## Zr_N in free-standing monolayer β-ZrNCl
HSE06 hybrid DFT results
remark: a further charge may be stable
most positive thermodynamically stable charge: 2 e
lowest thermodynamically stable charge state: 0.00 e